{"formula": "reaction Ru(dmbd)(CO)3* + O* → Ru(CO)3* + CH3C(CH2)C(CH2)(CH3)O* on Ru(10-11)", "case": "dmbd: 2,3-dimethylbutadiene", "xc": "harmonic transition-state theory on r2SCAN+rVV10//rev-vdW-DF2", "remark": "the same calculation in rev-vdW-DF2 missed its lab check on barriers; a ligand is bound by another atom than usual; a much lower path may exist", "common logarithm of the rate constant of the back reaction in s⁻¹ per site, at 300 °C and unit coverages": -0.1}
{"formula": "reaction Ti(cyclo[CCHCHCHCH])* → Ti* + cyclo[CCHCHCHCH]* on Si-terminated C54-TiSi2(111)", "xc": "harmonic transition-state theory on optB88-vdW//rev-vdW-DF2", "remark": "the same calculation in rev-vdW-DF2 missed its lab check on barriers; the surface itself rearranges", "common logarithm of the rate constant of the back reaction in s⁻¹ per site, at 300 °C and unit coverages": 7.1}